Simulation summary

compound	symmetry	lab value	functional	result
RbNa2BO3	Pmmn	-	GGA-PBE	volumetric mass density 3.16 g/cm3; decomposition energy (negative if stable) -24 meV/atom; cohesive energy per atom 4.60 eV atom⁻¹
orthorhombic ThHgSe$_{2}$	Amm2, no. 38	-	HSEsol	volumetric mass density 10.04 g/cm3
orthorhombic V$_{2}$KF$_{5}$	Imm2, no. 44	-	r2SCAN+U	volumetric mass density 2.77 g/cm3; decomposition energy (negative if stable) 246 meV/atom
tetragonal MoTaN	P4/nmm, no. 129	-	r²SCAN	volumetric mass density 13.06 g/cm3; cohesive energy per atom 7.01 eV atom⁻¹; electronic density of states at the Fermi level N(E$_{F}$) 0.23 per eV per atom
monoclinic AlLi$_{5}$Se$_{4}$	P2$_{1}$/m, no. 11	-	GGA-PBE	volumetric mass density 3.19 g/cm3; decomposition energy (negative if stable) 9 meV/atom; cohesive energy per atom 3.39 eV atom⁻¹
EuGe	P4/mmm	-	GGA-PBE	volumetric mass density 7.49 g/cm3; decomposition energy (negative if stable) 149 meV/atom; cohesive energy per atom 3.42 eV atom⁻¹; electronic density of states at the Fermi level N(E$_{F}$) 0.75 per eV per atom
tetragonal CsBCl$_{4}$	P4$_{2}$/nmc, no. 137	-	r2SCAN+rVV10	volumetric mass density 2.70 g/cm3; decomposition energy (negative if stable) 7 meV/atom; cohesive energy per atom 3.70 eV atom⁻¹
monoclinic yttria	-	density = 5.43 g/cm³ (monoclinic); Y2O3 (Ia-3): cohesive energy = 7.257 eV per atom (heats of formation)	r2SCAN+rVV10	volumetric mass density 5.50 g/cm3; decomposition energy (negative if stable) 22 meV/atom; cohesive energy per atom 7.35 eV atom⁻¹